DFT results

Crystal, Space group, System, Functional, E_surf [J/m^2]
orthorhombic distrontium stannate(100), "Cmce, orthorhombic", -, r2SCAN+rVV10, 1.2
tetragonal Bi₃In₅(211), "I4/mcm, tetragonal", -, r2SCAN+rVV10, 0.5
orthorhombic Bi₂K₄Zn(110), "C222₁, orthorhombic", -, r2SCAN+rVV10, 0.3
Ag2GaBS4, I-4, (101) surface, r2SCAN+rVV10, 0.5